LAK gives W7Nb (space group P-4m2) (ε_[100] = +0.8%, uniaxial) a mean atomic volume of 16.8 Å³/atom.